DFT results

## O(2×1)/Mo(110) with threefold-hollow adsorption at θ_O = 0.5, reacted SiMe3(OEt) (split into C3H9Si (on O) and C2H5O (on Mo)), surface concentration Γ = 0.89 nm⁻²
r2SCAN on r2SCAN+rVV10 geometries results
remark: other products may be lower
work function (WF) of the surface with the adsorbed species: 3.92 eV

## adsorbate-free Ru(0001), intact adsorbed H2O, surface concentration Γ = 0.99 nm⁻²
r2SCAN on r2SCAN+rVV10 geometries results
work function (WF) of the surface with the adsorbed species: 4.53 eV